Calculated properties

Q: What does HSEsol give for monoclinic ThZrO₄ (No. 13)?
A: The computed lowest direct bandgap is 6.11 eV, the crystal density is 8.12 g/cm³ and the E_hull (compound itself excluded from the hull) is 48 meV per atom.

Task: estimate the r²SCAN result for the (11-26) surface of SrThO3 (R3c).
Answer: surface energy γ 1.21 J m⁻²

Q: What does r²SCAN give for rhombohedral CaCN₂ (No. 166)?
A: The incompressibility is 75 GPa.

Q: What does r²SCAN give for triclinic AgSc₁₅O₁₆(SeO₃)₈ (No. 1)?
A: The formation energy from the elements is -2.59 eV atom⁻¹.

Task: estimate the GGA-PBEsol result for rhombohedral CaCoSc₂SbI₄ (No. 160) (compare: mixture).
Answer: GGA-PBEsol bandgap Eg 0.72 eV

Task: estimate the r2SCAN+rVV10 result for monoclinic DyY₃S₆ (No. 11).
Answer: V/N 21.4 Å³/atom

Task: estimate the r2SCAN+rVV10 result for orthorhombic Cs₂Mg₂(NH₂)Cl₅ (No. 38).
Answer: magnetization M 0.00 μB per atom

Task: estimate the r2SCAN+U result for rhombohedral Ba₂NiNbO₆ (No. 166).
Answer: incompressibility 134 GPa